Simulation summary

TiCu4In (space group F-43m); GGA-PBE; magnetization M 0.1 μB per atom
BaCdP2O7 (space group P-1); r2SCAN+rVV10; magnetization M 0.0 μB per atom
Tl2CaZrS4 (space group C2/c); r²SCAN; magnetization M 0.0 μB per atom
NH4GaF4 (space group I-4c2); r²SCAN; magnetization M 0.0 μB per atom
Bi2O2ICl (space group P4mm); r2SCAN+rVV10; magnetization M 0.0 μB per atom
Tl2I3Br (space group P21/m); r2SCAN+rVV10; magnetization M 0.0 μB per atom
Pb2(BO3)F (space group P3m1); GGA-PBEsol; magnetization M 0.0 μB per atom
Y2NiTe6 (space group Amm2); r2SCAN+rVV10; magnetization M 0.0 μB per atom
Tm2S3 (space group P21/m); r²SCAN (remark: 4f moments left out); magnetization M 0.0 μB per atom
Rb2AgPdI5 (space group P4/mmm); r2SCAN+rVV10; magnetization M 0.0 μB per atom
SrPbAlNbO6 (space group F-43m); DFT-LDA; magnetization M 0.0 μB per atom
BaRhSn3 (space group I4mm); r²SCAN; magnetization M 0.0 μB per atom